{"formula": "As4HfZr (100)", "sg": "Pmn21, orthorhombic", "case": "5.5 Å film", "xc": "PBEsol", "electronic density of states near the Fermi level (within about 0.2 eV) [states/eV per atom]": 0.438}
{"formula": "Al2PtRh (110)", "sg": "P4/mmm, tetragonal", "case": "4.4 Å film", "xc": "PBEsol", "electronic density of states near the Fermi level (within about 0.2 eV) [states/eV per atom]": 0.520}
{"formula": "CoRu2Sn (110)", "sg": "Fm-3m, cubic", "case": "4.4 Å film", "xc": "PBE", "electronic density of states near the Fermi level (within about 0.2 eV) [states/eV per atom]": 1.568, "spin polarization around the Fermi energy [%]": -3.52, "largest local magnetic moment (spin contribution) [μ_B]": 1.668}
{"formula": "NiAl", "sg": "R-3m", "case": "(11-20) surface, 6.8 Å film", "xc": "LDA", "electronic density of states near the Fermi level (within about 0.2 eV) [states/eV per atom]": 0.693}
{"formula": "CuSTeZn (11-20)", "sg": "R3m, rhombohedral", "case": "3.8 Å film", "xc": "r2SCAN", "electronic density of states near the Fermi level (within about 0.2 eV) [states/eV per atom]": 0.405}
{"formula": "CsCl-type AlIr (110)", "case": "10.6 Å film", "xc": "LDA", "electronic density of states near the Fermi level (within about 0.2 eV) [states/eV per atom]": 0.325}
{"formula": "GeSiW", "sg": "Cmcm, orthorhombic", "xc": "r²SCAN+rVV10", "electronic density of states near the Fermi level (within about 0.2 eV) [states/eV per atom]": 0.115}
{"formula": "alpha-O4Sr2V (001)", "case": "18.8 Å film", "xc": "AM05", "electronic density of states near the Fermi level (within about 0.2 eV) [states/eV per atom]": 0.344, "spin polarization around the Fermi energy [%]": 81.48, "largest local magnetic moment (spin contribution) [μ_B]": 0.707}
{"formula": "LaP2Ru2", "sg": "I4/mmm, tetragonal", "xc": "r2SCAN", "electronic density of states near the Fermi level (within about 0.2 eV) [states/eV per atom]": 0.453}
{"formula": "fcc lanthanum (001)", "sg": "Fm-3m, cubic", "case": "10.3 Å film", "xc": "RPBE", "electronic density of states near the Fermi level (within about 0.2 eV) [states/eV per atom]": 1.699}
{"formula": "Pt3Zn", "case": "(111) film, about 9 Å thick, with Ga for the outermost Zn", "xc": "WC", "electronic density of states near the Fermi level (within about 0.2 eV) [states/eV per atom]": 0.853}
{"formula": "vanadium diselenide (VSe2)", "sg": "P-3m1, trigonal", "case": "sheet, 4 layers", "xc": "LDA", "remark": "not the ground state", "electronic density of states near the Fermi level (within about 0.2 eV) [states/eV per atom]": 0.763, "largest local magnetic moment (spin contribution) [μ_B]": 0.001}
{"formula": "C2TiZr (11-20)", "sg": "R-3m, rhombohedral", "case": "6.4 Å film", "xc": "PBEsol", "remark": "doubtful", "electronic density of states near the Fermi level (within about 0.2 eV) [states/eV per atom]": 0.211}
{"formula": "STeTi", "sg": "P3m1, trigonal", "case": "sheet, 4 layers", "xc": "PBEsol", "remark": "doubtful", "electronic density of states near the Fermi level (within about 0.2 eV) [states/eV per atom]": 0.404}
{"formula": "CGePbSi (11-20)", "sg": "P3m1, trigonal", "case": "5.7 Å film", "xc": "LDA", "electronic density of states near the Fermi level (within about 0.2 eV) [states/eV per atom]": 0.457}
{"formula": "aluminum diboride (AlB2)", "case": "(10-11) film, about 12 Å thick", "xc": "PBE", "electronic density of states near the Fermi level (within about 0.2 eV) [states/eV per atom]": 0.109}